First-principles data

B3PW91 predicts that CsGaTe<sub>2</sub> (space group C2) has a calculated bandgap of 2.7 eV.
HSE06 hybrid DFT predicts that GeLu<sub>2</sub>MgO<sub>6</sub> (space group R3) ((0001)-plane biaxial strain: +1.2%) has a calculated bandgap of 5.8 eV.